Calculations on tetragonal NaAu3ZrTe4 (space group P-42m) ((100)-plane biaxial strain: -3.6%, cell clamped out of plane) with DD-r2SCANH yield a theoretical lowest direct bandgap of 1.540 eV.

Calculations on hexagonal AuBi (space group P63/mmc) with GGA-PBEsol yield a mean atomic volume of 25.0 Å3/atom.